DFT results

Q: What does r²SCAN give for Cr1 Cs2 O4 [#36]?
A: The volumetric mass density is 4.19 g cm⁻³, the energy relative to competing phases is 33 meV per atom and the cohesive energy is 4.45 eV atom⁻¹.
When Cr1 Cs2 O4 (Pnma) is measured, the density is 4.23 g/cm³ (298 K).

Q: What does r²SCAN give for Ce1 O4 Sr2 [#55]?
A: The volumetric mass density is 5.51 g cm⁻³ and the cohesive energy is 6.04 eV atom⁻¹.

Q: What does r²SCAN give for Si3O3N2 [Ima2]?
A: The volumetric mass density is 2.75 g cm⁻³, the energy relative to competing phases is 14 meV per atom and the cohesive energy is 6.28 eV atom⁻¹.

Q: What does r²SCAN+rVV10 give for Gd1 O4 Rb2 Sc1 [#162]?
A: The volumetric mass density is 5.70 g cm⁻³, the energy relative to competing phases is 21 meV per atom and the cohesive energy is 5.64 eV atom⁻¹.

Task: estimate the r²SCAN result for Nb1 O6 Ti1 Zr1 [#14].
Answer: volumetric mass density 5.54 g cm⁻³, energy relative to competing phases 43 meV per atom, cohesive energy 7.01 eV atom⁻¹ and total density of states (TDOS) at EF 0.25 per eV per atom

Task: estimate the r²SCAN result for CaLaAl3O7 [P21].
Answer: volumetric mass density 3.93 g cm⁻³, energy relative to competing phases 10 meV per atom and cohesive energy 6.49 eV atom⁻¹

Q: What does r²SCAN+rVV10 give for As1 In1 Mg1 Te1 [#156]?
A: The volumetric mass density is 4.64 g cm⁻³, the energy relative to competing phases is 36 meV per atom and the cohesive energy is 3.17 eV atom⁻¹.

Task: estimate the r²SCAN result for Cu1 S3 Sc1 Zn1 [#160].
Answer: volumetric mass density 4.02 g cm⁻³, energy relative to competing phases 13 meV per atom and cohesive energy 4.35 eV atom⁻¹

Q: What does r²SCAN give for Al2 Ca1 Cu3 [#191]?
A: The volumetric mass density is 4.90 g cm⁻³, the energy relative to competing phases is 21 meV per atom, the cohesive energy is 3.78 eV atom⁻¹ and the total density of states (TDOS) at EF is 0.35 per eV per atom.

Task: estimate the r²SCAN+U result for Al2 Ni5 O8 [#12].
Answer: volumetric mass density 5.65 g cm⁻³ and energy relative to competing phases 54 meV per atom

Task: estimate the r²SCAN result for ZrFe4P12 [Im-3].
Answer: volumetric mass density 4.95 g cm⁻³, energy relative to competing phases 68 meV per atom, cohesive energy 4.28 eV atom⁻¹ and total density of states (TDOS) at EF 0.07 per eV per atom

Q: What does r²SCAN give for Bi6UO12 [R-3]?
A: The volumetric mass density is 8.96 g cm⁻³, the energy relative to competing phases is -13 meV per atom and the cohesive energy is 4.55 eV atom⁻¹.

Q: What does GGA-PBEsol give for S16 Ti15 [#8]?
A: The volumetric mass density is 4.46 g cm⁻³, the energy relative to competing phases is 35 meV per atom and the total density of states (TDOS) at EF is 0.31 per eV per atom.

Q: What does GGA-PBEsol give for Co3 Cr1 Sb3 Ti2 [#44]?
A: The volumetric mass density is 7.83 g cm⁻³, the energy relative to competing phases is 85 meV per atom and the total density of states (TDOS) at EF is 0.36 per eV per atom.

Task: estimate the r²SCAN result for Re5CoN2 [Pmm2].
Answer: volumetric mass density 17.95 g cm⁻³, cohesive energy 6.46 eV atom⁻¹ and total density of states (TDOS) at EF 0.413 per eV per atom

Task: estimate the r²SCAN result for Ag1 Cu4 Sc1 [#216].
Answer: volumetric mass density 8.13 g cm⁻³, energy relative to competing phases -44 meV per atom, cohesive energy 3.95 eV atom⁻¹ and total density of states (TDOS) at EF 0.59 per eV per atom

Task: estimate the r²SCAN+rVV10 result for CoTa2F12·2H2O [#2].
Answer: volumetric mass density 4.43 g cm⁻³, energy relative to competing phases 10 meV per atom and cohesive energy 4.91 eV atom⁻¹

Task: estimate the r²SCAN result for C27 Ta26 [#225] (no spin).
Answer: volumetric mass density 13.98 g cm⁻³, cohesive energy 8.42 eV atom⁻¹ and total density of states (TDOS) at EF 0.235 per eV per atom

Task: estimate the r²SCAN result for C1 Hf5 N4 [#166].
Answer: volumetric mass density 13.54 g cm⁻³, energy relative to competing phases 28 meV per atom, cohesive energy 7.61 eV atom⁻¹ and total density of states (TDOS) at EF 0.27 per eV per atom

Task: estimate the r²SCAN+rVV10 result for Nb3 Os8 Sc3 Sn2 [#221].
Answer: volumetric mass density 14.02 g cm⁻³, energy relative to competing phases 41 meV per atom, cohesive energy 7.13 eV atom⁻¹ and total density of states (TDOS) at EF 0.08 per eV per atom

Q: What does r²SCAN+rVV10 give for Ag8 Cd2 Gd1 Ge4 Li1 Se8 Te8 [#5]?
A: The volumetric mass density is 5.78 g cm⁻³, the energy relative to competing phases is 87 meV per atom and the cohesive energy is 3.20 eV atom⁻¹.

Q: What does r²SCAN give for Ga1 La2 O6 Sc1 [#14]?
A: The volumetric mass density is 6.44 g cm⁻³ and the energy relative to competing phases is 16 meV per atom.

Task: estimate the r²SCAN result for C8 Cu1 Hf4 Ta3 [#166] (no spin).
Answer: volumetric mass density 12.56 g cm⁻³, cohesive energy 7.71 eV atom⁻¹ and total density of states (TDOS) at EF 0.389 per eV per atom

Q: What does r²SCAN give for K1 O1 Rb1 [#216]?
A: The volumetric mass density is 3.30 g cm⁻³, the energy relative to competing phases is 13 meV per atom and the cohesive energy is 2.58 eV atom⁻¹.

Q: What does r²SCAN+U give for Al2 O6 W1 [#162]?
A: The volumetric mass density is 6.62 g cm⁻³.

Task: estimate the r²SCAN+rVV10 result for Hf7 Pd8 Sb4 Sn4 [#119].
Answer: volumetric mass density 10.24 g cm⁻³, energy relative to competing phases 9 meV per atom and cohesive energy 5.43 eV atom⁻¹

Task: estimate the r²SCAN+rVV10 result for Be4W2H12C3O8F4 [#36].
Answer: volumetric mass density 3.32 g cm⁻³, energy relative to competing phases 33 meV per atom and cohesive energy 4.99 eV atom⁻¹

Task: estimate the r²SCAN result for orthorhombic CaHfO3 [Pnma] (no spin).
Answer: volumetric mass density 6.98 g cm⁻³ and cohesive energy 7.05 eV atom⁻¹

Task: estimate the GGA-PBEsol result for Ca2 O5 Si1 Sr1 [#140].
Answer: volumetric mass density 4.07 g cm⁻³ and energy relative to competing phases 28 meV per atom

Task: estimate the r²SCAN result for D019 Co3Pt [P63/mmc].
Answer: volumetric mass density 12.87 g cm⁻³, energy relative to competing phases -49 meV per atom, cohesive energy 5.08 eV atom⁻¹ and total density of states (TDOS) at EF 0.49 per eV per atom

Task: estimate the r²SCAN result for Na2 Nb1 O6 Ru1 [#74].
Answer: volumetric mass density 4.14 g cm⁻³, energy relative to competing phases 108 meV per atom and cohesive energy 5.16 eV atom⁻¹

Task: estimate the r²SCAN result for B2 Cl1 Mg2 N5 Y2 [#166].
Answer: volumetric mass density 3.51 g cm⁻³, energy relative to competing phases 42 meV per atom and cohesive energy 5.64 eV atom⁻¹